formula & symmetry & case & functional & remark & Fermi contact hyperfine constant for ¹⁹F [MHz] & anisotropic ¹⁹F hyperfine constant b (A∥ = a + 2b) [MHz] \\
\hline
beta-Ga2O3 & - & fluorine substituting for oxygen complexed with nitrogen substituting for oxygen (FO–NO), charge +1, spin 1/2, on the O site with 3 Ga at a mean 1.91 Å and the O site with 3 Ga at a mean 1.87 Å, about C1 symmetry, nucleus: F with 2 Ga at 1.92 to 2.17 Å, part of the defect, 2.89 Å from the atom with the most spin & HSE & in a test radical the isotropic part was over 25% off the all-electron value & -3.50 & 6.25 \\
polar orthorhombic HfO2 & Pca2_1 & fluorine substituting for oxygen (FO), charge 0, spin 1/2, on the O site with 3 Hf at a mean 2.10 Å, about C1 symmetry, nucleus: F with 3 Hf at 2.19 to 2.28 Å and 1 O at 2.49 Å, part of the defect, 2.19 Å from the atom with the most spin & r²SCAN on HSE06 geometries & this charge is never the stable one; the electron may be partly the host's own; in a test radical the isotropic part was over 25% off the all-electron value & 0.67 & 2.87 \\
α-quartz SiO2 & P3_221 & fluorine substituting for oxygen complexed with germanium substituting for silicon (FO–GeSi), charge 0, spin 1/2, about C1 symmetry, nucleus: F with 1 Si at 1.58 Å, part of the defect, 2.93 Å from the atom with the most spin & PBEsol on HSE06 geometries & in a test radical the isotropic part was over 25% off the all-electron value & 12.7 & 1.61 \\
diamond cubic Si & - & lattice vacancy complexed with an interstitial fluorine atom (V_Si–F_i), charge -1, spin 1, about C3v symmetry, nucleus: F with 1 Si at 1.63 Å, part of the defect, 2.82 Å from the atom with the most spin & DD-PBE0 on HSE06 geometries & rough, as it's sensitive to the k-mesh & 0.05 & -6.21 \\